Calculated properties

* Hf2SiAsTe2 in P-4m2: r²SCAN+rVV10 states at Fermi level with spin-orbit coupling 0.21 per eV per atom